Crystal  Symmetry  Theory  Volume [Å³ per atom]
Sc₂RuCu  P4/mmm  r²SCAN  16.5